DFT results

Task: estimate the DFT-LDA result for ZrSi4C3Ge2 (R3m) (under 8 GPa).
Answer: volume 13.8 Å³/atom